First-principles data

formula & system & method & remark & result \\
\hline
otherwise H-covered Si(001)-2×1 & reaction BCl3(g) → BCl2* + Cl* (dissociative adsorption) at the two atoms of one dimer (bare Ge and bare Ge), 2.36 nm² cell & HSE06-D3(BJ)//r2SCAN+rVV10 & not checked against measurements & E$_{rxn}$ (product vs. separated reactants) -1.74 eV \\
Ca$_{3}$Zr$_{2}$O$_{7}$ in the Ruddlesden-Popper structure & (001) film at 0% biaxial strain, space group Cmc21, the ideal Ruddlesden-Popper cell's axes a ≤ b, single domain at 0 K and fixed strain & PBEsol & not checked against measurements & average static dielectric constant 27.2; zero-frequency dielectric constant for E ⊥ film plane 23.7; static κ along the a axis 28.9; static permittivity ε$_{b}$ 28.9; static dielectric constant along c 23.7 \\